DFT results

Compound & Space group & System & Method & E_vac − E_F [eV] \\
\hline
NiB & Cmcm & (001) surface, 10.4 Å film & DFT-PBE & 5.20 \\